Calculated properties

[HSE06 on r2SCAN geometries] amorphous In-Ga-Zn oxide (In:Ga:Zn = 1:3:6), O atom (bonded to 1 In, 1 Ga and 2 Zn; 2.40 Å from the defect) at interstitial H (charge -1; as a hydroxyl; nearest metals Zn at 2.4 Å, In at 2.6 Å, Ga at 2.6 Å, Ga at 2.6 Å and Zn at 2.7 Å) (remark: such values missed their lab check; a learned potential made the glass; metals trap two of the electrons, and in HSE06 such forms are almost never as stable as charge +1): quadrupole coupling C_Q of ¹⁷O = 2.47 MHz
[r2SCAN] In-Ga-Zn oxide (amorphous, 10:1:1 metal atomic ratio), O atom (bonded to 3 In and 1 Zn; 3.13 Å from the defect) at an O vacancy holding one H (charge +1; as H on metal; the missing O was bonded to 2 In and 1 Ga; nearest metals Ga at 2.0 Å, In at 2.3 Å, In at 2.7 Å, Zn at 3.7 Å and Ga at 3.8 Å) (remark: such values missed their lab check; a learned potential made the glass; the sign means little, as η is near 1): quadrupole coupling C_Q of ¹⁷O = 2.79 MHz, field-gradient asymmetry η = 0.94
[r2SCAN] In-Ga-Zn oxide (amorphous, 1:2:1 metal atomic ratio), O atom (bonded to 2 Ga and 2 Zn; 3.38 Å from the defect) at an O vacancy holding two H (charge +2; as one H on metal and a hydroxyl; the missing O was bonded to 2 Ga and 1 Zn; nearest metals Ga at 1.7 Å, Zn at 2.1 Å, Ga at 2.9 Å, Ga at 3.1 Å and Zn at 3.3 Å) (remark: such values missed their lab check; a learned potential made the glass; includes a lasting rearrangement of the glass): quadrupole coupling C_Q of ¹⁷O = 2.21 MHz, field-gradient asymmetry η = 0.73
[HSE06 on r2SCAN geometries] In-Ga-Zn oxide (amorphous, 5:1:6 metal atomic ratio), O atom (bonded to 2 In and 2 Zn at 2.02 to 2.22 Å), no defects, quench #5 (remark: such values missed their lab check; a learned potential made the glass): quadrupole coupling C_Q of ¹⁷O = -2.01 MHz
[r2SCAN] In-Ga-Zn oxide (amorphous, 1:4:1 metal atomic ratio), O atom (bonded to 1 In, 1 Ga and 1 Zn; 3.09 Å from the defect) at interstitial H (charge -1; as a hydroxyl; nearest metals Ga at 2.3 Å, Zn at 2.6 Å, Ga at 2.6 Å, In at 2.8 Å and Zn at 2.9 Å) (remark: such values missed their lab check; a learned potential made the glass; metals trap two of the electrons, and in HSE06 such forms are almost never as stable as charge +1; includes a lasting rearrangement of the glass): quadrupole coupling C_Q of ¹⁷O = 4.37 MHz, field-gradient asymmetry η = 0.32
[r2SCAN] amorphous InZnO_x (In/Zn = 1/2), O atom (bonded to 4 Zn; to 5 Zn without the defect; 3.43 Å from the defect) at interstitial H (charge -1; as a hydroxyl; nearest metals Zn at 2.2 Å, Zn at 2.4 Å, Zn at 2.5 Å, Zn at 2.5 Å and Zn at 2.6 Å) (remark: such values missed their lab check; a learned potential made the glass; it may ionize in a larger cell; metals trap two of the electrons, and in HSE06 such forms are almost never as stable as charge +1; includes a lasting rearrangement of the glass): quadrupole coupling C_Q of ¹⁷O = -2.53 MHz, field-gradient asymmetry η = 0.43
[r2SCAN] amorphous In-Zn oxide (In:Zn = 2:1), O atom (bonded to 3 In and 1 Zn; 2.85 Å from the defect) at an O vacancy holding one H (charge +1; as H on metal; the missing O was bonded to 3 In; nearest metals In at 2.0 Å, In at 2.3 Å, In at 3.4 Å, In at 3.6 Å and In at 3.8 Å) (remark: such values missed their lab check; a learned potential made the glass): quadrupole coupling C_Q of ¹⁷O = 3.51 MHz, field-gradient asymmetry η = 0.40
[LAK on r2SCAN geometries] amorphous GaZnO_x (Ga/Zn = 2/1), O atom (bonded to 2 Ga and 1 Zn; 3.46 Å from the defect) at an O vacancy with one H 3.4 Å away (charge +1; as H on metal; the missing O was bonded to 2 Ga and 1 Zn; the metals nearest to the vacant site are Ga at 1.7 Å, Ga at 2.0 Å, Zn at 2.1 Å, Ga at 3.3 Å and Zn at 3.4 Å) (remark: such values missed their lab check; a learned potential made the glass): quadrupole coupling C_Q of ¹⁷O = 5.16 MHz